First-principles data

Calculations on the (110) antiperovskite Ce$_{3}$AlN surface in Pm$\bar{3}$m with DFT (r2SCAN) yield a work function of 2.4 eV. Calculations on K$_{2}$NaMnO$_{4}$ in Fddd with r²SCAN+U yield a shear modulus G of 23 GPa and an elastic modulus of 60 GPa. Calculations on ordered GeTe$_{0.5}$S$_{0.5}$ in P2$_{1}$/m with HSE06 with spin-orbit coupling yield a theoretical bandgap energy of 0.8 eV. With r²SCAN+rVV10, we obtain for LiMg2InTe4 in I-42m a r2SCAN-BTE κ$_{l}$ ∥ a at room temperature of 5.50 W m-1 K-1, a b-axis lattice thermal conductivity at room temperature from the Boltzmann transport equation with r2SCAN of 5.50 W m-1 K-1, a lattice thermal conductivity κ$_{L}$ in the c direction at room temperature from the phonon BTE with the r2SCAN functional of 6.63 W m-1 K-1, a mean free path above which phonons carry half of the heat at room temperature (Boltzmann transport, r²SCAN) of 161.7 nm, an isotope-pure κ$_{ph}$ at room temperature, averaged over directions (BTE, r2SCAN) of 6.00 W m-1 K-1 and a r2SCAN BTE 4ph share of heat-carrying phonon scattering at room temperature of 20.2 %. With DFT (r2SCAN), we obtain for RbCu$_{3}$O$_{2}$ in P$\bar{3}$m1 a theoretical bandgap energy of 1.6 eV. Calculations on Sc6SiS5 in C2/m with DFT (r2SCAN) yield a shear modulus G of 62 GPa and an elastic modulus of 154 GPa. With Boltzmann equation in PBEsol, we obtain for Li$_{4}$Sr$_{2}$MgSi$_{2}$N$_{6}$ in C2/m (temperature: 300) a mean κ$_{L}$ at room temperature (BTE, PBEsol) of 3.22 W m-1 K-1, a lowest directional κ$_{L}$ at room temperature from the PBEsol phonon Boltzmann transport equation of 2.59 W m-1 K-1, a ratio of κ$_{ph}$ in the most conductive direction to that in the least conductive (300 K, Boltzmann equation, PBEsol) of 1.63, a phonon ⟨Γ/ω⟩ at room temperature (PBEsol, BTE) of 4.20 % and an interband tunnelling share of κ$_{lat}$ at room temperature (Boltzmann equation, PBEsol functional) of 13.00 %. With HSE06, on the structure from r²SCAN+U, of the electrons alone, at long wavelengths, we obtain for Li$_{5}$MnF$_{8}$ in Cmmm a birefringence Δn of 0.048 and a refractive index (RI) of 1.429. With DFT (r2SCAN), we obtain for Sc$_{2}$TiPt$_{3}$ in P4/mmm a ΔE$_{f}$ of -1.2 eV per atom. With DFT (r2SCAN), we obtain for Ag2CdGeS4 in Pna21 a net spin moment of 0.0 μB/atom. Calculations on Mg$_{3}$MoO$_{6}$ in R3 with hybrid DFT (HSE06) yield a mean atomic volume of 10 Å^3/atom. Calculations on MgMo$_{2}$O$_{4}$ in Fd$\bar{3}$m with r²SCAN+U yield a theoretical Kane energy E$_{P}$ of the lowest direct interband transition of 0.01 eV, a theoretical absorption onset offset E$_{onset}$ − E$_{g}$ of 0.42 eV, an optical anisotropy Δn (589 nm) of 0.011 and a real refractive index (589 nm) of 2.21.